Calculations on the Si-O pair (Si_Hf–O_i) in ferroelectric orthorhombic hafnium dioxide (charge state -2, 3-fold coordinated O site, C1 symmetry) with r²SCAN yield a mean distance from Si to 4 O neighbours (for the defect's Si) of 1.682 Å, a bond length O-Si (the shortest at the defect) of 1.661 Å and a net spin moment of 0 μB. Calculations on a surface Ga atom (bonded to 3 N, and to O of the adsorbate; 0.1 Å above the adsorbate-free surface's top heavy atom) beside reacted iPrOH (split into C3H7O (on Ga) and H (on N)) on clean GaN(10-10) slab (at a coverage of 1.01/nm²) with PBEsol ΔSCF on r²SCAN+rVV10 geometries (remark: its lab check passed, but had no case like this; its calibration, in a metal, may not carry over; other products may be lower) yield a core-level Ga 2p3/2 binding energy (from the vacuum level of the adsorbate-free surface, calibrated to one measured line) of 1121.62 eV.